Calculated properties

* InGaZnO4 in the amorphous state, O atom (bonded to 1 In, 1 Ga and 2 Zn; 3.90 Å from the defect) at interstitial H (charge +1; as a hydroxyl; nearest metals Ga at 2.5 Å, Zn at 2.5 Å, Zn at 2.5 Å, Zn at 2.6 Å and Ga at 3.0 Å): r2SCAN meta-GGA (remark: such values missed their lab check; a learned potential made the glass) ¹⁷O quadrupole coupling constant (C_Q) -2.63 MHz, electric field gradient asymmetry parameter 0.12